{"formula": "Cu3BiS3", "sg": "P212121", "case": "Se substituting for S (site 2 of 3), 1 in 12", "xc": "DFT (PBE)", "cell parameter a [angstrom]": 6.905, "unit-cell parameter b [angstrom]": 7.783, "lattice parameter c [angstrom]": 10.46, "average distance from the dopant site to its 4 nearest neighbors [angstrom]": 2.530, "volume change per atom [%]": 0.900}